Calculated properties

an As dangling bond (backed by two Ga) with Se in place of the As near the interface of Al2O3 on As-terminated GaAs(001), 0.7 Å into the GaAs from interface 1, the upper As-terminated (001) face of GaAs against Al2O3 | HSE06 (remark: one site in one model; one charge is only metastable; the carrier is trapped on other atoms nearby; this method missed its lab check) | ε(+1/0) − E_VBM, GaAs: -0.11 eV
interstitial H close to the interface of HfO2 on the Ga-terminated (001) surface of GaAs, 0.7 Å into the amorphous HfO2 from interface 2, the lower cation-terminated (001) face of GaAs against HfO2, bonded to 1 O at charge +1, bonded to 1 O at charge -1 | HISS (remark: one site in one model; a metastable level in HSE06; the H stays a proton, with its electrons on the stack's own atoms; the same calculation in HSE06 missed its lab check) | ε(0/-1) − E_VBM, GaAs: 1.24 eV